Mn2FeNi [I-4m2] by MEAM (force field) -> GH 49.88 GPa, Hill Young's modulus EH 135.0 GPa, elastic tensor component C11 195.8 GPa, elastic tensor component C12 135.6 GPa, elastic tensor component C13 129.8 GPa, elastic tensor component C33 193.3 GPa
V4 W5 [C2/m], (001) surface, 6.5-Å-thick slab by HSE12s (remark: doubtful: it includes the strain energy of another functional's geometry) -> surface energy per unit area 4.0 J/m2
Pt2Si3 [P63/mmc], Bi substituting for Si (6-fold site), 4.17% Bi by DFT-r2SCAN -> cell parameter a 3.943 Å, lattice parameter c 12.09 Å, average distance from the dopant site to its 6 nearest neighbors 2.778 Å, volume change per atom 2.399 %
AgBC4N4 [P-43m], Ti substituting for Ag, 1 in 4 by DFT-r2SCAN -> total magnetic moment per cell 3 Bohr magnetons
Bi1 Co1 La3 [I4/mcm], arsenic replacing bismuth (As_Bi), 1 out of 6 by DFT-HSE06 -> density of electronic states g(E) within roughly 0.4 eV on either side of the Fermi level 0.526 states/eV per atom
La3 S1 Sb2 [P-3m1], neutral antimony self-interstitial (Sb_i), 24-atom cell, μi = μi(pure element) by DFT-r2SCAN -> E_f 2.0 eV
Sc3Sb2Te [C2/m] by rev-vdW-DF2 -> density of electronic states g(E) within roughly 0.4 eV on either side of the Fermi level 0.443 states/eV per atom
Hf1 Mo1 Rh1 Zr1 [P4mm], neutral molybdenum-on-rhodium antisite defect (Mo_Rh), 32-atom cell, μi = μi(pure element) by DFT-r2SCAN -> E_f 2.1 eV
N1 Zr4 [Pm-3m] by r²SCAN+SOC -> density of electronic states g(E) within roughly 0.4 eV on either side of the Fermi level 0.805 states/eV per atom
ordered SrSn0.75Ge0.25 [Pmm2] by MACE-MPA-0 (machine-learned potential) -> atomic volume 34 Å3/atom
Al1 Be1 Ga1 Se4 [I-4], neutral missing aluminum atom (v_Al), 56-atom cell, μi = μi(pure element) by DFT-PBEsol -> E_f 4.9 eV
Hf2 Se7 Te1 Ti2 [Pm], two-dimensional crystal, thickness of 2 layers by DFT (LDA) -> density of electronic states g(E) within roughly 0.2 eV on either side of the Fermi level 0.270 states/eV per atom